Co$_{2}$IrPtSi$_{4}$ in Pm, No. 6
functional: DFT-PBEsol
DOS within ~0.2 eV of E$_{F}$: 0.271 states/eV per atom

KZnWNbO6 in F-43m
functional: DFT (r2SCAN)
DOS within ~0.2 eV of E$_{F}$: 0.298 states/eV per atom

B2 ScRu in Pm-3m, +1.5% uniaxial strain along [110]
functional: AM05+SOC
DOS within ~0.2 eV of E$_{F}$: 0.930 states/eV per atom
average Fermi velocity: 5.063 10⁵ m/s

B19′ NiTi
functional: DFT-PBE
DOS within ~0.2 eV of E$_{F}$: 0.713 states/eV per atom
average Fermi velocity: 2.029 10⁵ m/s

AsGaPt$_{6}$ in P4/mmm, No. 123
functional: DFT-PBE
DOS within ~0.2 eV of E$_{F}$: 0.715 states/eV per atom

Ag$_{3}$V in Pm$\bar{3}$m, No. 221
functional: DFT (r2SCAN)
DOS within ~0.2 eV of E$_{F}$: 0.464 states/eV per atom
average Fermi velocity: 3.836 10⁵ m/s
spin polarization near the Fermi level: 19.32 %
largest single-site spin moment (m$_{max}$): 2.670 Bohr magnetons

C$_{2}$MoO$_{2}$W in Cm, No. 8, uniaxial strain ∥ [010]: +2%
functional: DFT (LDA)
DOS within ~0.2 eV of E$_{F}$: 0.332 states/eV per atom

GeSiZr in F222, No. 22
functional: DFT (r2SCAN)
DOS within ~0.2 eV of E$_{F}$: 0.314 states/eV per atom

N$_{2}$SrZn$_{2}$ in P2/m, No. 10, uniaxial strain ∥ [100]: -1.6%
functional: optB88-vdW
DOS within ~0.2 eV of E$_{F}$: 0.211 states/eV per atom
strain-induced change in total energy: 1.156 meV per atom
stress along the uniaxial loading direction (positive for tension): -1.515 GPa

rutile WO2 in P42/mnm
functional: r2SCAN+rVV10
DOS within ~0.2 eV of E$_{F}$: 0.239 states/eV per atom

CMoNTa in R3m, No. 160
functional: DFT-PBE
DOS within ~0.2 eV of E$_{F}$: 0.345 states/eV per atom
average Fermi velocity: 5.774 10⁵ m/s

BiCuSSb in P4/nmm, No. 129, 3 GPa
functional: LAK
DOS within ~0.2 eV of E$_{F}$: 0.411 states/eV per atom

HfNi$_{2}$PtSi$_{4}$ in Pm, No. 6
functional: WC
DOS within ~0.2 eV of E$_{F}$: 0.412 states/eV per atom

C$_{2}$TaTi in P4/mmm, No. 123
functional: DFT (LDA)
DOS within ~0.2 eV of E$_{F}$: 0.305 states/eV per atom
average Fermi velocity: 6.799 10⁵ m/s

MoS$_{4}$V in P$\bar{6}$m2, No. 187
functional: DFT (r2SCAN)
DOS within ~0.2 eV of E$_{F}$: 0.129 states/eV per atom
spin polarization near the Fermi level: -54.07 %
largest single-site spin moment (m$_{max}$): 0.978 Bohr magnetons

PtCdPb in Imma
functional: SCAN
DOS within ~0.2 eV of E$_{F}$: 0.348 states/eV per atom

MoFeSn in P63/mmc, -3% biaxial strain in the (0001) plane
functional: DFT-PBEsol
DOS within ~0.2 eV of E$_{F}$: 0.880 states/eV per atom
largest single-site spin moment (m$_{max}$): 1.924 Bohr magnetons
strain-induced change in total energy: 34.05 meV per atom
mean in-plane stress (negative in compression): -12.22 GPa

MnRu in Pm$\bar{3}$m, No. 221
functional: r2SCAN+rVV10
remark: doubtful
DOS within ~0.2 eV of E$_{F}$: 0.494 states/eV per atom
average Fermi velocity: 6.049 10⁵ m/s

face-centered cubic gold, 4 GPa
functional: LDA+SOC
DOS within ~0.2 eV of E$_{F}$: 0.294 states/eV per atom
average Fermi velocity: 12.98 10⁵ m/s

Ni3Cu4 in I4/mmm, at 12 GPa
functional: DFT (r2SCAN)
DOS within ~0.2 eV of E$_{F}$: 0.726 states/eV per atom
spin polarization near the Fermi level: -41.88 %
largest single-site spin moment (m$_{max}$): 0.522 Bohr magnetons

MoReTe4 in P-6m2
functional: DFT (LDA)
DOS within ~0.2 eV of E$_{F}$: 0.662 states/eV per atom

Ge$_{2}$NbSi$_{2}$Ti$_{3}$ in Pmmm, No. 47, uniaxial strain ∥ [001]: -1%
functional: DFT (r2SCAN)
DOS within ~0.2 eV of E$_{F}$: 0.534 states/eV per atom
strain-induced change in total energy: 0.649 meV per atom
stress along the uniaxial loading direction (positive for tension): -1.455 GPa

InNi$_{2}$Ti in Fm$\bar{3}$m, No. 225, (001) biaxial strain, ε = +0.75%
functional: DFT (LDA)
DOS within ~0.2 eV of E$_{F}$: 0.842 states/eV per atom
average Fermi velocity: 2.809 10⁵ m/s
strain-induced change in total energy: 0.638 meV per atom
mean in-plane stress (negative in compression): 1.077 GPa

platinum monosilicide in P6$_{3}$mc, No. 186
functional: DFT-PBEsol
DOS within ~0.2 eV of E$_{F}$: 0.311 states/eV per atom
average Fermi velocity: 9.607 10⁵ m/s